Simulation summary

Within transition-state theory on rev-vdW-DF2//r²SCAN+rVV10 (no better than guessing on published processes), the initial uptake of tricarbonyl(cycloheptatriene)molybdenum after the inhibitor butanal (100 Pa; a full layer wherever it stays) on clean TiN(100) vs. a-SiO₂ with 4.1 OH/nm² (precursor at 10 Pa) (remark: this method missed its lab check on sticking probabilities; first steps on ideal surfaces, not a film's selectivity; one patch of a glass that a learned potential made; the limits are for a further step that takes 1 s or no time; the slab has a lower form; this approach missed its lab check on selectivity; uptake on SiO2 may be too low; uptake on TiN(100) may be too low) is found to have a lower-bound log₁₀ uptake-rate ratio, TiN(100)/SiO₂, at 150 °C of -34.9, a lower-bound log₁₀ uptake-rate ratio, TiN(100)/SiO₂, at 250 °C of -28.6, a lower-bound log₁₀ uptake-rate ratio, TiN(100)/SiO₂, at 350 °C of -24.3, an upper limit of log10 of the uptake rate on TiN(100) over that on SiO₂ at 150 °C of -33.1, an upper limit of log10 of the uptake rate on TiN(100) over that on SiO₂ at 250 °C of -24.7 and an upper limit of log10 of the uptake rate on TiN(100) over that on SiO₂ at 350 °C of -19.0.